Simulation summary

orthorhombic S3Y2 (012) surface (Fddd, No. 70) / r2SCAN+rVV10 / surface energy: 0.83 J/m2
triclinic C3N4Ti8 (P1, No. 1), Cu in dilute solid solution / DFT (r2SCAN) / solution enthalpy ΔH_sol of copper: 3.11 eV / Cu dissolution enthalpy under solute-saturated conditions: 3.11 eV / lattice volume change per dissolved copper atom: 10.3 Å³ / excess of the dissolution enthalpy at saturation over its element-referenced value: 0.00 eV
hexagonal Ga5NO6 (P63mc, No. 186), H interstitial (H_{i}) / the study of a defect in HSE06 (with r2SCAN+rVV10's lattice and size correction) / E_f(H_i⁺, EF = E_VBM) from HSE06 referenced to H2(g): -2.48 eV
orthorhombic F2Ge (101) surface (P212121, No. 19) / r2SCAN+rVV10 / surface energy: 0.21 J/m2
tetragonal In3Sr5 (001) surface (I4/mcm, No. 140) / RPBE / RPBE molecular adsorption energy of NH3: -0.51 eV
cubic KO6RbW2 (Fm-3m, No. 225), neutral vacancy on the O sublattice (V_{O}) / DFT (r2SCAN) / total magnetic moment change ΔM upon vacancy formation: 1.58 μ_B
tetragonal CaFe2P2 (I4/mmm, No. 139) / DFT-PBEsol / formation energy per atom: -0.95 eV atom⁻¹
monoclinic BaO8P2Ti (C2/m, No. 12) / DFT (r2SCAN) / bulk modulus: 70 GPa
Hf2N (I41/amd) / DFT (r2SCAN) / volume: 15.5 Å³/atom
orthorhombic BN (010) surface (Fmm2, No. 42) / r2SCAN+rVV10 / ionization potential (IP): 6.02 eV
orthorhombic B3Fe2Mn (Pmma, No. 51) / DFT (r2SCAN) / net spin moment: 0.00 Bohr magnetons per atom
orthorhombic AsIrTa (Pnma, No. 62) / DFT (r2SCAN) / volume: 15.6 Å³/atom
trigonal OS3Si (P31, No. 144) / DFT (r2SCAN) / D_calc: 1.80 g cm⁻³ / energy above the lowest-energy combination of other phases: 104 meV atom⁻¹ / atomization energy per atom: 4.30 eV atom⁻¹
hexagonal Hf7N (10-17) surface (P63/mmc, No. 194) / DFT-PBEsol / surface energy: 2.00 J/m2
CsSc24As20Te8 (P3m1) / DFT (r2SCAN) / volume: 25.5 Å³/atom
tetragonal BaCsF5Mg (P4/nmm, No. 129) / r2SCAN+rVV10 / rigidity modulus: 27 GPa / Young modulus: 70 GPa
tetragonal Al2LiMg2NaTe8Zn2 (P-4, No. 81) / DFT (r2SCAN) / D_calc: 4.22 g cm⁻³ / energy above the lowest-energy combination of other phases: 31 meV atom⁻¹ / atomization energy per atom: 2.95 eV atom⁻¹
rhombohedral Bi6O12Se (R-3, No. 148) / DFT (r2SCAN) / D_calc: 8.81 g cm⁻³ / energy above the lowest-energy combination of other phases: 103 meV atom⁻¹ / atomization energy per atom: 3.77 eV atom⁻¹
Cs2Cu2TiGeO6 (P21/m) / DFT (r2SCAN) / bulk modulus: 33 GPa
monoclinic As2MnO6Si (P21/c, No. 14) / r2SCAN+U / rigidity modulus: 11 GPa / Young modulus: 29 GPa
triclinic Al4F30In4MgNi (1-10) surface (P-1, No. 2) / HSE06, as a correction to r2SCAN+rVV10 (remark: about 0.7 eV more on a face of like energy) / ionization potential from the HSE06 hybrid functional: 10.37 eV / depth of the HSE06 conduction band edge below the vacuum level at the most stable surface: 8.26 eV
La2UO6 (P212121) / DFT (r2SCAN) / formation energy per atom: -3.64 eV atom⁻¹
trigonal Na2S9Sc6 (0001) surface (P-31m, No. 162) / DFT (r2SCAN) / E_vac − EF: 1.57 eV
Ce2AsO2 (I4/mmm) / DFT (r2SCAN) / volume: 18.6 Å³/atom
orthorhombic O4Tl2W (111) surface (Fddd, No. 70) / r2SCAN+rVV10 / surface energy: 0.22 J/m2
rhombohedral As2Ca3Cd2Se2 (R-3m, No. 166) / hybrid DFT (HSE06) / calculated minimum direct band gap: 1.96 eV / calculated band gap with SOC: 1.83 eV
rhombohedral GeSb3Te6 (R-3m, No. 166) / hybrid DFT (HSE06) / calculated bandgap: 0.00 eV
monoclinic HfLa2MnO6 (010) surface (P21/c, No. 14) / DFT (r2SCAN) (remark: on (010), next to La, Mn and O) / EFS(H2 dissociation, adjacent fragments, r²SCAN): -0.32 eV
monoclinic Al7BN8 (Cm, No. 8) / r2SCAN+rVV10 / net spin moment: 0.00 Bohr magnetons per atom
MnRu3Ga4 (R-3m) / DFT (r2SCAN) / bulk modulus: 188 GPa
rhombohedral Ga4Ni3 (01-15) surface (R-3m, No. 166), spin polarisation off / DFT (r2SCAN) / surface energy: 1.16 J/m2
monoclinic AuBiCa2 (P21/m, No. 11) / DFT (r2SCAN) / formation energy per atom: -0.97 eV atom⁻¹